DFT results

1. Nb₃C₂As(101̄0) surface [P6₃/mmc]: r2SCAN (remark: on (10−10), O next to Nb, H to As, at a higher saddle than the lowest, with the bond at 1.47 Å) transition-state energy ETS for dissociative adsorption of H₂O (r²SCAN) -0.14 eV
2. Mn₈Ir₉Au₅Al₄(010) surface [Cmmm]: r2SCAN (remark: on (010), next to Au, at a higher saddle than the lowest, with the bond at 2.11 Å) transition-state energy ETS for dissociative adsorption of H₂O (r²SCAN) 1.75 eV